r2SCAN+rVV10 gives trigonal Ge2SbGaTe5 [P3m1] a density of states within about 0.4 eV of the Fermi level of 0.301 states/eV per atom.
DFT-PBE gives ZrPtGe2 [Pmn21] a density of states within about 0.4 eV of the Fermi level of 0.408 states/eV per atom.
DFT-PBE predicts that KCu4As2 [R-3m] has a density of states within about 0.4 eV of the Fermi level of 0.260 states/eV per atom.
DFT-PBEsol predicts that hexagonal hafnium tungsten nitride (HfWN2) [P-6m2] has a density of states within about 0.4 eV of the Fermi level of 0.322 states/eV per atom.
SCAN gives cubic Nb6AlAu intermetallic [Pm-3] (remark: doubtful) a density of states within about 0.4 eV of the Fermi level of 1.210 states/eV per atom.
DFT (LDA) gives C40 niobium digermanide a density of states within about 0.4 eV of the Fermi level of 0.359 states/eV per atom.
DFT (LDA) predicts that an Au-for-Cu substitution (next to 2 Al, 6 Cu and 4 Ni) in monoclinic NiCu2Al intermetallic [P2/m] (+3.6% biaxial strain in the (010) plane (indexed on the ordered cell), 25% Au doping) has a density of states within about 0.4 eV of the Fermi level of 0.449 states/eV per atom.
DFT-PBE gives a neutral Sr vacancy in SrAuSi3 [I4mm] (25-atom cell) a density of states within about 0.4 eV of the Fermi level of 0.341 states/eV per atom.